Within rev-vdW-DF2, Br2IOTa in #12 is found to have a crystal density of 5.811 g/cm³, a mean NN distance of 2.335 Å, a unit cell dimension a of 13.63 Å, a b-axis lattice constant of 3.855 Å, a cell length c of 11.80 Å and a conventional unit-cell parameter β of 116.9 °.
AsAu2Cs4P in #38 was studied in r²SCAN, where its shear sound speed (polycrystalline) equals 1.014 km/s and its Debye temperature (elastic) equals 102.6 K.
barium bismuth arsenide (Ba3BiAs4) in #71 (+1.5% uniaxial strain along [001]) was studied in rVV10 (remark: doubtful), where its mean density of states in a window of roughly ±0.2 eV centred on EF equals 0.402 states/eV per atom.
Within LDA, ZrMo3S2Te6 in P3m1 (remark: doubtful: it includes the strain energy of another functional's geometry) is found to have a ΔHf of -0.51 eV/atom.